Calculated properties

| compound | space group | case | theory | substitution energy [eV] |
|---|---|---|---|---|
| wurtzite GaN | P63mc | Sb substituting for Ga, 1 in 18 | PET-OMat-S (machine-learned potential) | 4.19 |